DFT results

Compound & Space group & experiment & Theory & ρ [g/cm³] & Energy above the convex hull of competing phases [meV/atom] & Energy of cohesion [eV atom⁻¹] & Density of states at the Fermi level [per eV per atom] \\
\hline
BaMgSi & P4/nmm & density = 3.76 g/cm³ (anti-PbFCl type, from cell volume, X-ray) & r²SCAN & 3.71 & -98 & 3.28 & 0.08 \\